Calculations on Y3Ni2 in Cmmm (ISPIN = 1) with r²SCAN yield a K_0 of 65 GPa.
With r²SCAN, we obtain for ScCuGe in P63mc a K_0 of 112 GPa.